DFT results

r2SCAN+rVV10 gives an O atom (in ClMoO2; bonded to Mo, and to Co of the surface) of the adsorbed product of the step MoO2Cl2 → MoO2Cl* + Cl* on clean (0001) surface of cobalt (θ = 1.19 nm⁻²) (remark: the product may have lower forms) a bond length O-Mo of 1.75 Å, a bond length O-Co (to the surface) of 2.02 Å and a height above the adsorbate-free surface's top heavy atom of 2.2 Å.
r2SCAN+rVV10 gives an O atom (in ClMoO2; bonded to Mo, and to Si of the surface; one of 2 alike) of reacted MoO2Cl2 (split into ClMoO2 (on Si) and Cl (on Si)) on unpassivated Si(111) surface in the 2×2 adatom–rest-atom structure (θ = 0.65 nm⁻²) (remark: the real surface's full reconstruction is left out; other products may be lower) a bond length O-Mo of 1.91 Å, a bond length O-Si (to the surface) of 1.70 Å and a height above the adsorbate-free surface's top heavy atom of 0.4 Å.